According to GGA-PBEsol, polar Pca2₁ Hf0.5Zr0.5O2 containing La on 6.25% of cation sites together with compensating O-site vacancies on 1.56% of O sites (in-plane lattice fixed to the polar phase's (001) plane at +3% biaxial strain, most stable orientation of this phase, one Hf15Zr15La2O63 special quasirandom structure) (remark: not checked against measurements) has an energy referenced to the polar Pca21 film of -23.0 meV per formula unit. At the ωB97M-V//ωB97X-D3(BJ) level, the gas-phase reaction POCl3⁻ → PCl3 + O⁻ (remark: not checked against measurements) shows a reaction energy for dissociation at 0 K of 5.33 eV. At the binary-encounter-Bethe (BEB) theory on Hartree-Fock orbitals with an ωB97M-V threshold level, gaseous SnCl2I (name: dichloroiodotin) (remark: not checked against measurements) shows a maximum total electron ionization cross section σ_max of 14.6 Å² and an incident electron energy at maximum ionization cross section of 62 eV. At the r2SCAN+rVV10 level, an Ir self-adatom on Ir(111) with 25 at.% Co in the outermost layer (remark: not checked against measurements; the program warned about an electronic state; the added element's arrangement is assumed) shows a lowest-barrier direction's hop activation energy of 0.347 eV. According to r2SCAN+rVV10, polar Pca2₁ ZrO2 containing Pb on 9.38% of cation sites together with compensating O-site vacancies on 4.69% of O sites (σ = 0, Zr29Pb3O61 SQS (one configuration), lowest path found for P reversal of 32 f.u., no constraint on the path) (remark: not checked against measurements) has a ferroelectric switching energy barrier of 40.6 meV per formula unit. According to transition-state theory on optB88-vdW//r2SCAN+rVV10 (no better than guessing on published processes), the initial uptake of bis(ethylcyclopentadienyl)ruthenium after the inhibitor (dimethylamino)trimethylsilane (100 Pa; a layer with a one-molecule gap in each cell wherever it stays, which leaves SiOCH with none) on adsorbate-free Co(0001) against model SiOCH (methylated a-SiO2, 2.8 Si-bound CH3 and 1.4 OH per square nanometre) (precursor gas at 10 Pa) (remark: r2SCAN+rVV10 missed its lab check on sticking probabilities; first steps on ideal surfaces, not a film's selectivity; one patch of a glass that a learned potential made; the slab may have a lower form; this approach missed its lab check on selectivity; uptake on Co(0001) is rough; uptake on SiOCH may be too high) has a log10 of the uptake rate ratio of Co(0001) to SiOCH at 250 °C of 14.1 and a log10 of the uptake rate ratio of Co(0001) to SiOCH at 350 °C of 11.1. According to harmonic transition-state theory on r2SCAN+rVV10//rev-vdW-DF2, the reaction IrCp(CO)2* → Ir(CO)2* + (Cp)* on Al/Ir-terminated IrAl(110) (remark: the same calculation in rev-vdW-DF2 missed its lab check on barriers; DFT didn't follow the whole path) has a log10 k_fwd (s⁻¹) at 200 °C of 7.5, a log10 k_fwd (s⁻¹) at 300 °C of 8.5, a log10 k_fwd (s⁻¹) at 400 °C of 9.2, a log₁₀(k_−1/s⁻¹), reverse step, per site with θ = 1 for each reacting adsorbate, T = 300 °C of 6.8 and a log10 of the fraction of gas-phase collisions with the surface that lead to reaction at 300 °C of 0.0. According to HISS, ZrO2 on Si(001) with a SiO2 interlayer (interface 4, the lower (001) face of Si against SiO2) (remark: one small model of the interface; the same calculation in HSE06 missed its lab check) has a valence-band offset between Si and amorphous SiO2, positive when the Si VBM is higher of 4.28 eV and a conduction band offset, EC(a-SiO2) − EC(Si) of 2.85 eV. At the r2SCAN with HSE06 band edges level, Mg_i in rutile (titanium dioxide) (μi = μi(pure element) for every species) (remark: a lower state may be missing; not checked against measurements) shows a formation energy (EF = Eg/2) of -3.65 eV and a most stable charge state with the Fermi level at midgap of 2 e. According to RPBE, O at the coincidence interface of Mo(110) with N-terminated TiN(111) (one solute atom per 0.98 nm², matched at 14:13 surface cells, rotated by 0.8°, TiN strained by 0.2% and -2.7%) (remark: the same calculation in r2SCAN missed its lab check; an idealized interface, with no sites tried inside the TiN; the fracture surfaces are metastable) has a Rice-Wang embrittlement energy per solute atom, signed negative for embrittlers and positive for cohesion enhancers, solute ending up on the TiN fracture surface of 0.82 eV. According to GGA-PBEsol, the (133) twin boundary in C54-phase TiSi2 (axis convention a < b < c (shortest to longest)) (remark: not checked against measurements) has a σGB (grain boundary energy) of 0.600 J/m². According to r2SCAN meta-GGA, Ge (Fd-3m) with Al on 3.12% of the Ge sites (1.4×10²¹ cm⁻³) (periodic array of neutral dopants, at the undoped r2SCAN lattice, no spin-orbit coupling, conduction band edge taken at L) (remark: the same calculation in HSE06 missed its lab check) has an absorption-edge upshift ΔE (undoped host + jellium, same hole concentration p) of 0.935 eV, a Drude effective mass of the pure host with as many valence-band holes on a homogeneous negative background of 0.318 m_e and an unscreened free-carrier plasma energy of the dopant-free host under p-type jellium doping to the same carrier concentration of 2.43 eV. At the optB88-vdW//r2SCAN+rVV10 level, the reaction Si-H* + Ru(PhEt)(Et-chd) → Si-Ru(PhEt)(Et-chd·H)* (Ru(PhEt)(Et-chd) = (1-ethyl-1,4-cyclohexadiene)(ethylbenzene)ruthenium) on H-capped silicon (100)-(2×1) surface, one H on each atom of the dimers (surface cell area 1.18 nm²) (remark: r2SCAN+rVV10 missed its lab check on barriers; a lower path may exist; crowded by its periodic images) shows an Ea from the adsorbed state of 1.34 eV and a saddle-point energy relative to the isolated reactants of 0.48 eV. According to HSE06 hybrid DFT, a vacancy of O in monoclinic HfO2 in P21/c (charge -2, spin 1, on the O site with 4 Hf at a mean 2.20 Å, about C1 symmetry, nucleus: O with 4 Hf at 2.12 to 2.25 Å, 2.25 Å from the atom with the most spin) (remark: the ground state is unsure) has a net p-electron spin within the atom's projector augmented-wave sphere of 0.029 electrons. At the r2SCAN meta-GGA level, interstitial H in amorphous Ga-Zn oxide (Ga:Zn = 2:1) (charge -1, with H bonded to Ga at 1.54 Å, Zn at 2.16 Å, and 2.37 Å from the nearest O) (remark: a learned potential made the glass; this method's wavenumbers just missed their lab check) shows a frequency of the highest harmonic H mode of 1943 cm⁻¹ and a Bader charge of the hydrogen atom of -0.38 e. According to r2SCAN + SOC, orthorhombic Ca4Ni4Ge3 in Cmcm, #63 (r2SCAN-relaxed structure, a < b < c) has a G/A (ballistic) across (001) of 0.297 ×10¹⁵ S/m², a G/A (ballistic) across (100) of 0.506 ×10¹⁵ S/m², a G/A (ballistic) across (010) of 0.0851 ×10¹⁵ S/m², a G/A (ballistic) across (110) of 0.473 ×10¹⁵ S/m², a G/A (ballistic) across (101) of 0.508 ×10¹⁵ S/m² and a G/A (ballistic) across (011) of 0.167 ×10¹⁵ S/m². At the RPBE//rev-vdW-DF2 level, *SiH2Cl2 → *SiH2Cl + *Cl on NiSi2(111) (Si-terminated) (remark: not checked against measurements) shows a ΔrE for separately adsorbed species of -0.74 eV. According to PBE0-D3(BJ)//ωB97X-D3(BJ), the gas-phase dissociation SnMe3(CH2Ph) → SnMe2(CH2Ph) + CH3 (remark: not checked against measurements) has a BDE(0 K) of 2.83 eV. According to RPBE//rev-vdW-DF2, SiCl2(a) → SiCl(a) + Cl(a) on the Si-terminated (112) face of the tetragonal polymorph of MoSi2 has a forward activation barrier from the adsorbed reactant of 0.32 eV and an energy of the activated complex relative to the reactant in the gas phase of -1.10 eV. At the rev-vdW-DF2//r2SCAN+rVV10 level, the reaction NH3(g) → N(surface) + 3/2 H2(g) on N/Al(111) with 3.6 N atoms nm⁻² adsorbed on the originally clean surface (0.83 nm² supercell) (remark: r2SCAN+rVV10 missed its lab check; a rebuilt layer, which a real surface needn't reach) shows a mean ΔE_rxn from zero up to this coverage of -0.72 eV. At the HSE06 hybrid DFT level, the V_O–C_O center in monoclinic zirconia in P21/c, #14 (charge +1, spin 1/2, on the O site with 4 Zr at a mean 2.21 Å and the O site with 3 Zr at a mean 2.09 Å, about C1 symmetry, nucleus: Zr with 6 O at 2.06 to 2.32 Å and 1 C at 2.39 Å, 2.39 Å from the atom with the most spin) (remark: this charge is never the stable one; the isotropic part lacks core polarization) shows a Zr-91 spin-dipolar hyperfine constant A_dip (A∥ = A_iso + 2A_dip) of -5.85 MHz. According to DD-PBE0 on HSE06 geometries, In on Zn's site next to a vacancy of Zn in wurtzite ZnO in P63mc (charge 0, spin 1/2, about C1 symmetry, nucleus: In with 4 O at 1.98 to 2.16 Å, part of the defect, 4.56 Å from the atom with the most spin) has a NQCC of ¹¹⁵In of 262 MHz and a Voronoi spin population of the atom of 0.000 electrons. According to r2SCAN meta-GGA, a Ga atom (bonded to 4 O at 1.84 to 1.89 Å) in amorphous In-Ga-Zn-O (In:Ga:Zn = 2:2:1) (pristine, quenched model 8) (remark: such values missed their lab check; a learned potential made the glass; the sign means little, as η is near 1) has a quadrupole interaction constant C_Q of the ⁷¹Ga nucleus of 15.9 MHz and an EFG tensor asymmetry of 0.92. According to harmonic transition-state theory on RPBE//rev-vdW-DF2, cyclo[CH(SiCl2)CHCHCHCH]* → cyclo[CH(SiCl)CHCHCHCH]* + Cl* on the Sc/Si-terminated ScSi(010) surface (axes c < a < b) (remark: the program warned about an electronic state; the saddle is mainly another motion than the bond's breaking; further bonds break past the saddle) has a log10 k_fwd (s⁻¹) at 200 °C of 7.3, a log10 k_fwd (s⁻¹) at 300 °C of 8.2, a log10 k_fwd (s⁻¹) at 400 °C of 8.8 and a log₁₀(k_−1/s⁻¹), reverse step, per site with θ = 1 for each reacting adsorbate, T = 300 °C of 10.6. According to PBE0-D3(BJ)/SMD//B3LYP-D4, aqueous Si-N scission with the HF/H3O⁺ pair as the etchant (Si(NH2)3-NHBH2 cluster for SiBN) (with 3 extra water molecules treated explicitly, 1 mol L⁻¹ preassembled etchant, via an associative pathway) (remark: this method missed its lab check) has a Gibbs free energy of the reactant complex relative to the separated reactants at 25 °C of -33.9 kJ mol⁻¹, a first transition-state free energy referenced to the reactants at infinite separation (silicon–oxygen bond formation, 25 °C) of -21.8 kJ mol⁻¹, a Gibbs free energy at 25 °C of adduct intermediate Int1 referenced to the infinitely separated reactants of -46.0 kJ mol⁻¹, a ΔG(separated reactants → adduct Int2) at 25 °C of -95.1 kJ mol⁻¹, a ΔG(separated reactants → TS3) at 25 °C with 2 H transfers in TS3 of -77.4 kJ mol⁻¹ and an Int3 adduct free energy vs. free reactants (25 °C) of -93.2 kJ mol⁻¹. According to optB88-vdW//rev-vdW-DF2, the formation of F* and P* from PF* on the Ru/Si-terminated (110) slab of RuSi in its CsCl-type phase (remark: not checked against measurements) has a ΔrE for separately adsorbed species of -0.65 eV. According to HSE06 on r2SCAN geometries, an O atom (bonded to 1 Ga and 3 Zn; 2.44 Å from the defect) at an O vacancy holding one H (charge -1; as H on metal; the missing O was bonded to 3 In and 1 Zn; nearest metals Zn at 1.5 Å, Zn at 1.7 Å, Zn at 1.8 Å, Zn at 2.4 Å and Zn at 3.2 Å) in amorphous InGaZnO4 (remark: such values missed their lab check; a learned potential made the glass; metals trap two of the electrons, and in HSE06 such forms are almost never as stable as charge +1; includes a lasting rearrangement of the glass) has a ¹⁷O quadrupolar coupling constant C_Q of 3.40 MHz. According to rev-vdW-DF2//r2SCAN+rVV10, the reaction N-H* + HfCl4 → N-HfCl3* + HCl at a full inhibitor layer of benzotriazole (bound by benzotriazole + NH2* → C6H4N3* + NH3; 3.4 per nm²) on amorphous Si3N4 with surface densities of 4.3 NH2 and 4.3 NH per nm² (surface cell area 1.16 nm²) (remark: not checked against measurements; its edge-sharing tetrahedra may be unusually reactive; one patch of a glass that a learned potential made; the slab has a lower form) has a ΔE, separated reactants → separated products of 0.63 eV. At the ωB97M-V//ωB97X-D3(BJ) level, gaseous InMe(hfac)⁻ (singlet, anion of: (hexafluoroacetylacetonato)(methyl)indium) shows a triplet energy relative to the singlet (without ZPE) of 0.60 eV. According to PBE0-D3(BJ)/SMD//B3LYP-D4 with no outer waters, the aqueous conversion of [Ru(NO3)(H2O)5]⁺ (octahedral, singlet, ligand bound by 1 O) to [Ru(NO3)(H2O)4]⁺ (octahedral, singlet, ligand bound by 2 O) (balanced by liquid water; ligand, in any protonation state: nitrate) (remark: not checked against measurements) has a change in standard Gibbs free energy at 25 °C of 16.4 kJ mol⁻¹. According to ωB97M-V without VV10//ωB97X-D3(BJ), gaseous ZrCl4(py) (name: tetrachloro(pyridine)zirconium) has a net dipole moment of 7.88 D. According to RPBE on rescaled r2SCAN geometries, an unsupported (112) film with a thickness of 0.23 nm, made of tetragonal Al3Ti (titanium trialuminide) in I4/mmm, #139 (D022 structure, 1 atomic layer, 300 K, current along [11-1]) (remark: not checked against measurements) has a ballistic conductance per width G/W at -0.2 eV relative to the Fermi level of 3.45 G₀/nm, a ballistic conductance per width G/W at -0.1 eV relative to the Fermi level of 3.10 G₀/nm, a ballistic conductance per width G/W at +0.1 eV relative to the Fermi level of 2.60 G₀/nm and a ballistic conductance per width G/W at +0.2 eV relative to the Fermi level of 2.71 G₀/nm.